Simulation summary

Within optB88-vdW//r2SCAN+rVV10, the reaction Ru(tmm)(CO)3 → Ru(tmm)(CO)2* + CO* (Ru(tmm)(CO)3 = tricarbonyl(trimethylenemethane)ruthenium) at a full inhibitor layer of benzenethiol (bound by PhSH → C6H5S* + ½ H2; 2.8 per nm²) on bare TiN(100) (1.78 nm² cell) (remark: not checked against measurements; a higher saddle may lie on the way; from a constrained structure, not a true saddle; its electronic state is in doubt; other bonds change too) is found to have an activation barrier from the adsorbed state of 1.21 eV.
gaseous LiCp was studied in PBE0-D3(BJ), where its Li-C bond length (central atom to ligand) equals 2.085 angstrom, its IAO atomic charge at the Li center equals 0.93 e and its net Bader charge on the Li center equals 0.87 e.
Al on the Zn site (Al_Zn) in IGZO (ZnInGaO4) in #160 (chemical potentials referenced to the elemental phases) was studied in rev-vdW-DF2 with HSE06 band edges (remark: not checked against measurements), where its ΔH_f (E_F = E_VBM + E_g/2) equals -4.88 eV and its lowest-formation-energy charge state at midgap equals 1 e.
Within optB88-vdW//rev-vdW-DF2, the reaction RuOF4* + B* → RuOF3* + BF* on Ru(0001) (remark: the same calculation in rev-vdW-DF2 missed its lab check; a lower path, on which other bonds change too, may exist) is found to have a reaction barrier referenced to the separately adsorbed reactants of 1.00 eV.